Calculated properties

We ran optB88-vdW//rev-vdW-DF2 on the reaction Mo(C6H6)2* + O* → Mo(cyclo[CCHCHCHCHCH])(C6H6)* + OH* on Mo(110) precovered with 9.1 O per nm² (slab area 1.75 × 10⁻¹⁴ cm² per cell) (remark: the same calculation in rev-vdW-DF2 missed its lab check on clean surfaces' barriers; the barrier may be far too high, as the path may not begin at the reactant's lowest pose) and found that its activation energy relative to the separately adsorbed reactants is 1.71 eV.

When CH3C(CH2)C(CH2)(CH3)O* + O* -> CH3C(CH2)(O)C(CH2)CH2* + OH* on Ru (10-11) is calculated with r²SCAN+rVV10//rev-vdW-DF2 (remark: the same calculation in rev-vdW-DF2 missed its lab check), the activation energy relative to the separately adsorbed reactants is 1.47 eV.